KTaTe2 in R-3m
functional: r2SCAN
cell volume per atom: 29.0 Å³/atom